adsorbed SiHBr3 on Mo(110) / rev-vdW-DF2 (remark: this method missed its lab check; some starts fell apart, so it may be short-lived) / ΔE_ads (negative for stable adsorption) -1.02 eV / E_form (ref. HBr(g), SiH4(g), H2(g)) -3.31 eV
cubic CoSi2 [Fm-3m], titanium interstitial / RPBE (remark: not checked against measurements) / formation energy relative to the most stable Ti site in the extreme Co-rich limit, where a native defect has zero formation energy 0.00 eV / formation energy relative to the most stable Ti site in the extreme Si-rich limit, where a native defect has zero formation energy 0.00 eV / formation energy relative to the most stable Ti site, at the midpoint of the chemical potential range 0.00 eV
solid Sn(C10H21N2)(hmds) (C10H21N2 has SMILES CC(C)(C)N=CC[N-]C(C)(C)C), molecular solid, space group P-1, 2 f.u. per primitive cell, ordered approximation to the disordered crystal / rev-vdW-DF2 (remark: this method missed its lab check on differences between like compounds; this functional's sublimation energies depend on the pseudopotentials) / vibrationless sublimation energy Δ_subE at 0 K 132.2 kJ/mol / sublimation enthalpy at 298 K, estimated as the static lattice energy magnitude minus 2RT 127.3 kJ/mol / energy cost of breaking up the lattice into free molecules without geometry relaxation 138.0 kJ/mol / molecular relaxation energy (gas-phase minimum minus isolated molecule at its crystal geometry) -5.8 kJ/mol
La2PI2 [P-3m1], r2SCAN structure / LAK (remark: without dispersion, so weakly bound layers or chains may lie too far apart) / average Fermi velocity 5.25 ×10⁵ m/s
amorphous In-Ga-O with In:Ga = 1:5, In atom (bonded to 6 O; 3.26 Å from the defect) at interstitial H (charge -1; as H on metal; nearest metals Ga at 1.7 Å, Ga at 1.8 Å, Ga at 2.3 Å, Ga at 2.8 Å and In at 3.3 Å) / DFT (r2SCAN) (remark: not checked against measurements; a learned potential made the glass; usually not the lowest form at this charge; without the cell's charged background, about 0.2 eV higher per unit of positive charge; with the core hole its sign may differ) / initial-state contribution to the In 1s binding energy shift from the average over In atoms in the defect-free film 0.13 eV / In 1s binding energy shift in the initial-state approximation, relative to the same atom without the defect 0.18 eV
reaction HCOOH* → HCO* + OH* on Ru(0001) precovered with 1.9 (EtCp) per nm², lateral cell area: 1.59 nm² / rev-vdW-DF2 (remark: this method missed its lab check on clean surfaces' barriers; an adsorbed state may be short-lived) / reverse barrier referenced to the products adsorbed separately 0.61 eV
unpassivated silicon (100) in the p(2×2) tilted-dimer structure, surface Si atom (bonded to 3 Si, and to Cl of the adsorbate; 0.3 Å below the adsorbate-free surface's top heavy atom; one of 2 alike) beside reacted SOCl2 (split into OS (on Si) and 2 × Cl (on Si)), adsorption density 0.85 nm⁻² / r2SCAN on r2SCAN+rVV10 geometries (remark: other products may be lower) / atoms-in-molecules (AIM) charge on Si in the ground state 0.63 e / final-state Bader charge of Si, including the core-hole charge -0.51 e / initial-state ΔBE(Si 2p3/2) range across like atoms (max − min) 0.12 eV
the gas-phase dissociative electron attachment e⁻ + InMeI → InMe + I⁻ / PBE0-D3(BJ)//ωB97X-D3(BJ) (remark: not checked against measurements) / reaction threshold energy from thermochemistry at 0 K -1.18 eV